Calculated properties

* double-layer GeTe: r2SCAN+rVV10 work of separation 0.318 J/m², shear stiffness 71.8 GPa/nm, gap between the layers' outermost nuclei 2.427 Å